Calculated properties

r2SCAN+rVV10 predicts that Cmcm CaAg(010) on Pmc21 AlGaN2(110) [wurtzite (10-10)] (remark: this method failed a lab check: work of separation) has an ideal work of separation of 1.81 J m-2.

r2SCAN+rVV10 predicts that the KBr(100)/CaO₂(001) interface, fit 2 has an ideal work of separation of 0.304 J m-2, a shortest interatomic distance across the interface of 2.70 Å and an interface dipole of -0.0564 eV.

r2SCAN+rVV10 predicts that the SrS(100)/CaMg₂Sb₂(10-11) interface has an ideal work of separation of 0.479 J m-2, a shortest interatomic distance across the interface of 2.55 Å and an interface dipole of -0.862 eV.

r2SCAN+rVV10 gives the ZnO(10-10)/monoclinic HfZrO₄(001) [ferroelectric hafnia (100)] interface, fit 3 an ideal work of separation of 1.61 J m-2, a shortest interatomic distance across the interface of 1.96 Å and an interface dipole of -0.600 eV.

r2SCAN+rVV10 gives the hexagonal GaN(11-20)/InVO₄(011) interface an ideal work of separation of 1.16 J m-2, a shortest interatomic distance across the interface of 1.88 Å and an interface dipole of -0.547 eV.

r2SCAN+rVV10 predicts that the SnO₂(110)/CsHgF₃(110) interface, fit 4 has an ideal work of separation of 1.46 J m-2, a shortest interatomic distance across the interface of 2.01 Å and an interface dipole of 0.656 eV.

r2SCAN+rVV10 predicts that the RbCl(100)/RuSi(100) interface has an ideal work of separation of 0.817 J m-2, a shortest interatomic distance across the interface of 2.56 Å and an interface dipole of -1.85 eV.

r2SCAN+rVV10 gives the AlN(11-20)/tetragonal HfO₂(100) interface an ideal work of separation of 1.93 J m-2, a shortest interatomic distance across the interface of 1.80 Å and an interface dipole of 1.11 eV.